{"formula": "Ti3Nb2", "sg": "I4/mmm", "case": "(001) surface, 21.8 Å film", "xc": "DFT-PBEsol", "density of states within about 0.2 eV of the Fermi level [states/eV per atom]": 1.665}
{"formula": "TiVAl₂(110) surface", "sg": "P4/mmm", "case": "film 7.7 angstroms in thickness", "xc": "TM", "density of states within about 0.2 eV of the Fermi level [states/eV per atom]": 0.866}
{"formula": "Ba₆Pd₂Zn", "sg": "P-31m", "xc": "DFT-HSE06", "density of states within about 0.2 eV of the Fermi level [states/eV per atom]": 0.472}
{"formula": "Nb₂CuCS₂(11-20) surface", "sg": "P3m1", "case": "film 8.3 angstroms in thickness", "xc": "DFT-HSE06", "density of states within about 0.2 eV of the Fermi level [states/eV per atom]": 0.231}
{"formula": "Au₂Pd₃Sn₂(001) surface", "sg": "C2/m", "case": "film 13.1 angstroms in thickness", "xc": "OFR2", "density of states within about 0.2 eV of the Fermi level [states/eV per atom]": 0.393}
{"formula": "Sc₂SbS", "sg": "R3m", "xc": "r²SCAN+SOC", "density of states within about 0.2 eV of the Fermi level [states/eV per atom]": 0.581, "mean Fermi velocity [10⁵ m/s]": 3.386}
{"formula": "TaNbMoP₃(010) surface", "sg": "Amm2", "case": "film 6.5 angstroms in thickness", "xc": "DFT-HSE06", "remark": "doubtful: the cells may differ in a second way, such as a distortion that only some of them made, so their differences needn't come from the stated change", "density of states within about 0.2 eV of the Fermi level [states/eV per atom]": 0.436}
{"formula": "Hf2ZrN2", "sg": "R3m", "case": "(11-20) surface, 11.2 Å film", "xc": "HSE12s", "density of states within about 0.2 eV of the Fermi level [states/eV per atom]": 0.423}
{"formula": "Hf₂Al", "sg": "I4/mcm", "xc": "OFR2", "density of states within about 0.2 eV of the Fermi level [states/eV per atom]": 1.022}
{"formula": "Rh4CoNi5", "sg": "C2/m", "case": "(110) surface, 10.5 Å film", "xc": "DFT-PBEsol", "density of states within about 0.2 eV of the Fermi level [states/eV per atom]": 1.685, "spin polarisation near the Fermi level [%]": -18.38, "largest spin moment on one atom [μB]": 1.873}
{"formula": "ScPtGaAl", "case": "(110) thin film, approximately 12 Å thick, indexed in the ordered unit cell, with Lu on the outermost Sc sites", "xc": "DFT-PBEsol", "density of states within about 0.2 eV of the Fermi level [states/eV per atom]": 0.483}
{"formula": "Ti₄FePd₃(110) surface", "sg": "P4/mmm", "case": "film 4.0 angstroms in thickness", "xc": "DFT-PBEsol", "density of states within about 0.2 eV of the Fermi level [states/eV per atom]": 1.062, "spin polarisation near the Fermi level [%]": 9.98, "largest spin moment on one atom [μB]": 0.768}
{"formula": "Bi₂SbTe(11-20) surface", "sg": "R-3m", "case": "film 6.9 angstroms in thickness", "xc": "MGGAC", "density of states within about 0.2 eV of the Fermi level [states/eV per atom]": 0.432}
{"formula": "MgIr₂Sn₂(10-10) surface", "sg": "P-3m1", "case": "film 11.6 angstroms in thickness", "xc": "DFT-HSE06", "density of states within about 0.2 eV of the Fermi level [states/eV per atom]": 0.364}
{"formula": "Ca₂YZn₃", "case": "(110) thin film, ca. 8 Å thick, outermost calcium exchanged for magnesium", "xc": "DFT-r2SCAN", "density of states within about 0.2 eV of the Fermi level [states/eV per atom]": 0.599}
{"formula": "Li₂RuBr₆", "sg": "P-31m", "xc": "SCAN+rVV10", "density of states within about 0.2 eV of the Fermi level [states/eV per atom]": 0.596, "spin polarisation near the Fermi level [%]": -100, "largest spin moment on one atom [μB]": 1.382}